Calculated properties

AgAlS2 (space group P3m1) by PBEsol => ΔE relative to I-42d 28.83 meV/atom
CuInS2 (space group R3m) by PBEsol => ΔE relative to I-42d 61.54 meV/atom
CuAu-type copper indium diselenide by PBEsol => ΔE relative to I-42d 2.50 meV/atom
quartz (silicon dioxide) (space group P3221) by WC => ΔE relative to I-42d -15.58 meV/atom
zinc germanium arsenide (space group P-4m2) by PBE+rVV10L => ΔE relative to I-42d 24.76 meV/atom
silver indium diselenide (space group R-3m) by r²SCAN (remark: doubtful: it includes the strain energy of another functional's geometry) => ΔE relative to I-42d 71.15 meV/atom
SiS2 (space group P63/mmc) by LDA (VWN) (remark: doubtful: it includes the strain energy of another functional's geometry) => ΔE relative to I-42d 453.9 meV/atom
spinel magnesium indium selenide by LDA => ΔE relative to I-42d -30.23 meV/atom
germanium(IV) sulfide (space group P42/nmc) by LDA (remark: doubtful: it includes the strain energy of another functional's geometry) => ΔE relative to I-42d 22.11 meV/atom
copper gallium selenide (space group P4/mmm) by r²SCAN (remark: doubtful: it includes the strain energy of another functional's geometry) => ΔE relative to I-42d 272.6 meV/atom
AgInS2 (space group P3m1) by PET-OMat-S (machine-learned potential) => ΔE relative to I-42d 91.73 meV/atom
LiAgF2 (space group R-3m) by SevenNet-0+D3(BJ) (machine-learned potential) => ΔE relative to I-42d -42.50 meV/atom